Calculations on tetragonal CuCo2 (I4/mcm, no. 140) with PW91 yield a net moment of 1.11 μB per atom. With PET-MAD-S 1.6 (machine-learned potential), we obtain for TiWCB (R3m) a shear modulus (Hill average) of 161.0 GPa, a Young's modulus (Hill average) of 396.5 GPa, an elastic constant C11 of 463.2 GPa, an elastic constant C12 of 135.8 GPa, an elastic constant C13 of 155.7 GPa and an elastic constant C33 of 393.2 GPa. Calculations on monoclinic Mo2W2Nb (Cm, no. 8) ((001) plane strained biaxially by +3.6%, remaining dimensions unchanged) with r²SCAN yield a mean distance to the nearest neighbour of 2.764 Å, a shortest distance from Nb to its first shell of neighbours of 2.764 Å and a longest distance from Nb to its first shell of neighbours of 2.880 Å. Calculations on orthorhombic VTiGe4 (F222, no. 22) with r²SCAN yield a longest distance from V to its first shell of neighbours of 2.842 Å. With MACE-MPA-0 (machine-learned potential), we obtain for trigonal GaAl3Cu4O8 (P-3m1, no. 164) an energy of formation of -2.01 eV per atom. Calculations on a nanosheet of Mo2S3Se (isotropic in-plane strain of +2%) with PBE yield a mean electron mass of 0.44 electron masses. Measurements on unstrained NaBr (NaCl structure, Fm-3m) find a band gap of 7.5 eV. Calculations on rocksalt NaBr (uniaxial strain ε = +2% along [001]) with PBE0@PBE yield a calculated smallest direct gap of 5.913 eV. With LDA, we obtain for Ga2SeS (P-6m2) a volume of 22.0 Å³ per atom. Calculations on GaBPAs (R3m) with PET-MAD-S 1.6 (machine-learned potential) yield a bulk modulus of 98 GPa. With LDA, we obtain for trigonal Sn3S2Se4 (P-3m1, no. 164) (P-3m1 ordered phase, 17% dissimilar pairs) (remark: doubtful: it includes the strain energy of another functional's geometry) an energy of formation of -0.36 eV per atom. With PET-MAD-S 1.6 (machine-learned potential), we obtain for cubic SnSe2O6 (Pa-3, no. 205) (uniaxial strain ε = +1.5% along [001]) a volume of 15.5 Å³ per atom. With HSE06@PBE, we obtain for a sheet of HfZrSe4 (+1% biaxial strain in its plane) an electron affinity of 4.67 eV.